DFT results

Fe3Pt12Al intermetallic (space group P4/mmm) | r2SCAN | electrons per atom (filled shells, Fe 3d): 6.3 | band centre from the Fermi level (filled shells, Fe 3d): -4.22 eV | electrons per atom (filled shells, Pt 5d): 9.0 | band centre from the Fermi level (filled shells, Pt 5d): -3.67 eV | electrons per atom (filled shells, Al 3p): 2.1 | band centre from the Fermi level (filled shells, Al 3p): -5.09 eV
La2Ni2InAl intermetallic (space group Cm) | r2SCAN | electrons per atom (filled shells, La 5d): 2.3 | band centre from the Fermi level (filled shells, La 5d): -2.35 eV | electrons per atom (filled shells, La 4f): 0.2 | band centre from the Fermi level (filled shells, La 4f): -1.67 eV | electrons per atom (filled shells, Ni 3d): 8.9 | band centre from the Fermi level (filled shells, Ni 3d): -2.11 eV
SrZnSb (strontium zinc antimonide) (space group C2/m) | r2SCAN+rVV10 | electrons per atom (filled shells, Zn 3d): 10 | band centre from the valence band top (filled shells, Zn 3d): -7.57 eV | electrons per atom (filled shells, Sb 5s): 1.8 | band centre from the valence band top (filled shells, Sb 5s): -9.40 eV | electrons per atom (filled shells, Sb 5p): 4.8 | band centre from the valence band top (filled shells, Sb 5p): -2.37 eV
TlSbH2F8 (space group C2/m) | r2SCAN+rVV10 | electrons per atom (filled shells, Sb 5p): 0.8 | band centre from the valence band top (filled shells, Sb 5p): -4.82 eV | electrons per atom (filled shells, H 1s): 0.3 | band centre from the valence band top (filled shells, H 1s): -6.10 eV | electrons per atom (filled shells, F 2p): 5.6 | band centre from the valence band top (filled shells, F 2p): -2.83 eV
Ca4Au2N (space group I4/mmm) | r2SCAN | electrons per atom (filled shells, Au 5d): 9.9 | band centre from the Fermi level (filled shells, Au 5d): -4.51 eV | electrons per atom (filled shells, N 2p): 4.9 | band centre from the Fermi level (filled shells, N 2p): -2.05 eV
Sn4BiSb (tin bismuth antimonide) (space group Pmmm) | r2SCAN+rVV10 | electrons per atom (filled shells, Bi 6p): 3.0 | band centre from the Fermi level (filled shells, Bi 6p): -3.10 eV | electrons per atom (filled shells, Sb 5s): 1.8 | band centre from the Fermi level (filled shells, Sb 5s): -9.14 eV | electrons per atom (filled shells, Sb 5p): 3.1 | band centre from the Fermi level (filled shells, Sb 5p): -3.30 eV
SrGaSnH (strontium gallium tin hydride) (space group P3m1) | r2SCAN | electrons per atom (filled shells, Sn 5p): 3.3 | band centre from the valence band top (filled shells, Sn 5p): -2.14 eV | electrons per atom (filled shells, H 1s): 1.3 | band centre from the valence band top (filled shells, H 1s): -5.05 eV
Na5V7O14 (sodium vanadium oxide) (space group P1) | r2SCAN+U | electrons per atom (filled shells, V 3d): 3.1 | band centre from the valence band top (filled shells, V 3d): -3.11 eV | electrons per atom (filled shells, O 2p): 5.0 | band centre from the valence band top (filled shells, O 2p): -4.48 eV
Sr2AuGa7 intermetallic (space group P-4m2) | r2SCAN | electrons per atom (filled shells, Au 5d): 9.6 | band centre from the Fermi level (filled shells, Au 5d): -4.99 eV | electrons per atom (filled shells, Ga 4s): 1.1 | band centre from the Fermi level (filled shells, Ga 4s): -6.60 eV | electrons per atom (filled shells, Ga 4p): 2.3 | band centre from the Fermi level (filled shells, Ga 4p): -3.31 eV
NiPS (space group P213) | r2SCAN | electrons per atom (filled shells, Ni 3d): 8.7 | band centre from the Fermi level (filled shells, Ni 3d): -3.09 eV | electrons per atom (filled shells, P 3p): 3.4 | band centre from the Fermi level (filled shells, P 3p): -4.72 eV | electrons per atom (filled shells, S 3p): 4.5 | band centre from the Fermi level (filled shells, S 3p): -5.09 eV
Cs3TlU2Se6 (cesium thallium uranium selenide) (space group C2/m) | r2SCAN+rVV10 | electrons per atom (filled shells, U 5f): 2.9 | band centre from the valence band top (filled shells, U 5f): -0.83 eV | electrons per atom (filled shells, Se 4p): 4.7 | band centre from the valence band top (filled shells, Se 4p): -2.35 eV
Nb6PtAg intermetallic (space group Pm-3) | r2SCAN | electrons per atom (filled shells, Nb 4d): 4.3 | band centre from the Fermi level (filled shells, Nb 4d): -2.13 eV | electrons per atom (filled shells, Pt 5d): 8.7 | band centre from the Fermi level (filled shells, Pt 5d): -4.42 eV | electrons per atom (filled shells, Ag 4d): 9.6 | band centre from the Fermi level (filled shells, Ag 4d): -5.69 eV
C6H10N4O4 (space group P-1) | r2SCAN+rVV10 | electrons per atom (filled shells, N 2p): 3.4 | band centre from the valence band top (filled shells, N 2p): -5.48 eV
Y6Al2CO (space group Fm-3m) | r2SCAN | electrons per atom (filled shells, Y 4d): 2.0 | band centre from the Fermi level (filled shells, Y 4d): -2.22 eV | electrons per atom (filled shells, Al 3p): 2.5 | band centre from the Fermi level (filled shells, Al 3p): -1.72 eV | electrons per atom (filled shells, C 2p): 3.3 | band centre from the Fermi level (filled shells, C 2p): -2.66 eV
Rb2UF6 (space group Cmcm) | r2SCAN+U | electrons per atom (filled shells, F 2p): 5.6 | band centre from the valence band top (filled shells, F 2p): -4.54 eV
Co2Ni6Ir intermetallic (space group C2/m) | r2SCAN | electrons per atom (filled shells, Co 3d): 7.7 | band centre from the Fermi level (filled shells, Co 3d): -2.92 eV | electrons per atom (filled shells, Ni 3d): 8.8 | band centre from the Fermi level (filled shells, Ni 3d): -2.41 eV | electrons per atom (filled shells, Ir 5d): 8.1 | band centre from the Fermi level (filled shells, Ir 5d): -3.73 eV
UPdSi (uranium palladium silicide) (space group Pnma) | r2SCAN | electrons per atom (filled shells, U 6d): 2.7 | band centre from the Fermi level (filled shells, U 6d): -2.90 eV | electrons per atom (filled shells, U 5f): 2.9 | band centre from the Fermi level (filled shells, U 5f): -0.64 eV | electrons per atom (filled shells, Pd 4d): 9.1 | band centre from the Fermi level (filled shells, Pd 4d): -3.91 eV
Ba2PuZrO6 (barium plutonium zirconium oxide) (space group Fm-3m) | r2SCAN+U | electrons per atom (filled shells, Ba 5p): 5.9 | band centre from the valence band top (filled shells, Ba 5p): -12.19 eV | electrons per atom (filled shells, Pu 6d): 1.5 | band centre from the valence band top (filled shells, Pu 6d): -3.52 eV | electrons per atom (filled shells, Pu 5f): 4.8 | band centre from the valence band top (filled shells, Pu 5f): -1.16 eV
Ba2ZnSi2S7 (space group C2/c) | r2SCAN+rVV10 | electrons per atom (filled shells, Ba 5p): 6.0 | band centre from the valence band top (filled shells, Ba 5p): -11.79 eV | electrons per atom (filled shells, Zn 3d): 10 | band centre from the valence band top (filled shells, Zn 3d): -5.75 eV | electrons per atom (filled shells, Si 3p): 2.2 | electrons per atom (filled shells, S 3p): 5.0
VFe2Rh5 intermetallic (space group Pbam) | r2SCAN | electrons per atom (filled shells, V 3d): 3.7 | band centre from the Fermi level (filled shells, V 3d): -3.13 eV | electrons per atom (filled shells, Fe 3d): 6.4 | band centre from the Fermi level (filled shells, Fe 3d): -3.88 eV | electrons per atom (filled shells, Rh 4d): 8.3 | band centre from the Fermi level (filled shells, Rh 4d): -3.06 eV
Na4Lu(CO3)3F (space group Cc) | r2SCAN | electrons per atom (filled shells, Lu 5d): 1.1 | band centre from the valence band top (filled shells, Lu 5d): -4.13 eV | electrons per atom (filled shells, Lu 4f): 14 | band centre from the valence band top (filled shells, Lu 4f): -2.35 eV | electrons per atom (filled shells, C 2p): 1.4 | band centre from the valence band top (filled shells, C 2p): -6.10 eV
LaCoGa2 (space group Cmcm) | r2SCAN | electrons per atom (filled shells, La 5d): 2.2 | band centre from the Fermi level (filled shells, La 5d): -2.68 eV | electrons per atom (filled shells, La 4f): 0.2 | band centre from the Fermi level (filled shells, La 4f): -1.52 eV | electrons per atom (filled shells, Co 3d): 8.0 | band centre from the Fermi level (filled shells, Co 3d): -1.55 eV
K2Sb2SeS3 (space group P1) | r2SCAN+rVV10 | electrons per atom (filled shells, K 3p): 6.0 | band centre from the valence band top (filled shells, K 3p): -13.18 eV | electrons per atom (filled shells, Sb 5s): 1.8 | band centre from the valence band top (filled shells, Sb 5s): -8.35 eV | electrons per atom (filled shells, Sb 5p): 2.5 | electrons per atom (filled shells, Se 4p): 4.7
Rb2CeNp2S6 (space group C2/m) | r2SCAN+rVV10 | electrons per atom (filled shells, Np 5f): 4.1 | band centre from the valence band top (filled shells, Np 5f): -0.63 eV | electrons per atom (filled shells, S 3p): 4.7 | band centre from the valence band top (filled shells, S 3p): -2.73 eV